With GGA-PBE, we obtain for CoAl₄ [C2/m] (P = 10 GPa) a computed energy band gap of 0.00 eV.

Calculations on Rb2ScAgCl6 [P4/mmm] (+2% uniaxial strain along [110]) with GGA-PBE yield a reciprocal of the direction-averaged inverse hole effective mass of 0.832 m_e.

Calculations on Na₂Ni₂CS [P4mm] with GGA-PBEsol yield a mass density of 3.360 g/cm3, a mean nearest-neighbor separation of 2.288 angstrom, an a of 3.553 angstrom, a c-axis length of 8.120 angstrom and a mean distance between the nickel site and the 2 closest atoms of 1.894 angstrom.

With rigid-ion Morse (force field), we obtain for MgZnO2 [P4/mmm] (-3% biaxial strain in the (001) plane) a mean atomic volume of 9.0 A^3/atom.